First-principles data

Task: estimate the rev-vdW-DF2 result for Ru(acac)2(CO)2 adsorbed on Ru(10-15) precovered with 10.6 B per nm² (1.69 nm² cell, acac: acetylacetonate) (remark: the surface itself rearranges; the search may have missed a lower arrangement of the layer).
Answer: Bader charge on the adsorbate (net) -0.24 e, Δφ on adsorption -0.52 eV and top harmonic vibrational frequency of the adsorbed species 3073 cm-1